Calculated properties

Rb2NaLuF6 (space group Fm-3m) by HSE06 => theoretical Eg (direct) 8.65 eV
romarchite (tin(II) oxide) by HSE06 => theoretical Eg (direct) 2.50 eV [expt.: smallest direct gap 2.5 eV]
monoclinic BiSnSe₂Br (space group C2/m, monoclinic) by HSE06 => theoretical Eg (direct) 1.02 eV
Cs2NaPO4 (space group P21/m) by HSE06 => theoretical Eg (direct) 6.22 eV